Calculated properties

When VNb4N5 (space group P-6m2) is calculated with mBEEF, the E$_{form}$ is -1.18 eV/atom. We ran DFT (LDA) on MgZrIrIn (space group F$\bar{4}$3m) and found that its wavenumber of the lowest-lying optical phonon at the Brillouin zone centre (negative if imaginary) is 134.6 cm-1, its average ε$_∞$ is 20.09, its isotropically averaged refractive index n(λ → ∞) is 4.483 and its refractive index difference n$_e$ − n$_o$ is 0.000. When Ba2LiAgP2 (space group C2/m) is calculated with AM05 (remark: doubtful), the electron band mass is 0.38 m_0. When ordered NaAuSe$_{1.5}$S$_{0.5}$ (space group Amm2) is calculated with HLE17, the directional harmonic mean hole mass ⟨1/m$_h$*⟩⁻¹ is 1.060 m_0. When CaMg$_2$PAs (space group Cm) is calculated with MS1, the computed bandgap is 1.83 eV. We ran PET-OMat-S (machine-learned potential) on SbInF$_6$ (space group R$\bar{3}$) and found that its Hill shear modulus is 13.39 GPa, its Young's modulus (Voigt–Reuss–Hill average) is 30.89 GPa, its C11 is 33.11 GPa, its C12 is -6.15 GPa, its C13 is 13.86 GPa and its C33 is 36.67 GPa. When Rb$_4$CdP$_2$ (space group R$\bar{3}$m) is calculated with hybrid DFT (HSE06), the computed bandgap is 1.24 eV. We ran SOGGA11 on CaAlSbO (space group P6$_3$mc) and found that its V/N is 22.7 Å3/atom.